DFT results

Within r2SCAN, the (11-20) surface of Co2NiSi6 (P-3m1) (5.6 Å film) is found to have a mean nearest-neighbor separation of 2.278 Å, a film thickness (nucleus to nucleus) of 3.811 Å and a shortest nearest-neighbor distance of 2.261 Å. A two-dimensional (2D) nanosheet of ordered InTe0.5Se0.5 (P3m1) (2-layer) was studied in r²SCAN+D3(BJ), where its mean nearest-neighbor separation equals 2.741 Å, its thickness excluding van der Waals radii equals 13.89 Å and its avg. interlayer spacing equals 8.335 Å.